Computed values

| Compound | Symmetry | Functional | Electronic DOS in a window of about ±0.2 eV centered on the Fermi energy [states/eV per atom] | G_Hill [GPa] | Young's modulus (Voigt–Reuss–Hill average) [GPa] | Second-order elastic constant C11 [GPa] | Second-order elastic constant C12 [GPa] | Second-order elastic constant C13 [GPa] |
|---|---|---|---|---|---|---|---|---|
| InZnTi4O2 | No. 187 | DFT-HSE06 | 0.448 | 83.39 | 211.9 | 259.1 | 93.78 | 104.2 |